First-principles data

Task: estimate the optB86b-vdW on r2SCAN geometries result for Ni2Si [Pnma].
Answer: formation energy -0.54 eV atom⁻¹
Measurements on it find a formation enthalpy of -140.7 kJ/mol, or -0.4861 eV/atom (298 K).